First-principles data

crystal	symmetry	system	functional	theoretical ε(lowest unoccupied) − ε(highest occupied) [eV]
Rh6Sn6SbS5	P1	close pair	HSE06 hybrid DFT	0.000